Calculated properties

Ca2Ni6SiC (space group R-3m, #166) by PBEsol+DMFT → largest lasting moment of a d shell in the paramagnet 0.059 μB, largest instantaneous moment of a d shell 0.979 μB, mass enhancement of the quasiparticles 1.309
CaVCrB6 (space group Imm2) by HSE12s → volume 9.2 Å³ per atom
Nb6MgPd3 (space group Amm2, #38) by HSE → volume 17.0 Å³ per atom
NiTiO3 (space group R32), R32 order with 88% unlike pairs by r²SCAN (remark: not the ground state) → largest spin moment on one atom 1.630 μB; vs observed: NiTiO3 (R-3): ordered moment 2.3 μB (for Ni, neutron diffraction)
ordered In0.2Ga0.8P (space group Cm, #8), lattice fixed to that of InGa4As5 by revPBE0 → computed band gap 2.04 eV
SrCaPd2Al4Si2 (space group C2, #5), +2.4% (100) biaxial strain by AM05 → density of states within about 0.2 eV of the Fermi level 0.294 states/eV per atom
LiCu3ZrTe4 (space group P-43m, #215), applied [001]–[110] shear of +2.4% by HSE → computed smallest direct gap 2.644 eV, median energy of the optical transitions 4.975 eV, energy relative to the unstrained cell 0.715 meV/atom, shear stress 0.374 GPa
Ga6AlN3As4 (space group Imm2), +2.25% shear strain between [010] and [001] by r²SCAN → mean distance to the nearest neighbour 2.198 Å, shortest distance from As to its first shell of neighbours 2.365 Å, longest distance from As to its first shell of neighbours 2.400 Å
Ti3Nb2V2N7 (space group R3m, #160), 20 GPa by GFN1-xTB (tight binding) → volume 7.7 Å³ per atom
ScIr2Al (space group Fm-3m, #225) by HSE → density of states within about 0.2 eV of the Fermi level 0.035 states/eV per atom
NaCl-type magnesium telluride by HSE06+BSE → median energy of the optical transitions 4.270 eV
WMo3VC5 (space group Amm2, #38) by vdW-DF-cx (remark: doubtful: it includes the strain energy of another functional's geometry) → formation energy -0.25 eV per atom
AgInSn (space group C2/m, #12) by DFT-LDA → density of states within about 0.2 eV of the Fermi level 0.451 states/eV per atom
Hf4ZrSSe9 (space group Cm, #8) by HSE06+D3 → computed smallest direct gap 1.380 eV
InScPt2Ga2 (space group P-3m1), at 7.5 GPa by HSE → density of states within about 0.2 eV of the Fermi level 0.311 states/eV per atom
RuRh8 (space group I4/mmm) by PET-OMAD-S (machine-learned potential) → volume 13.5 Å³ per atom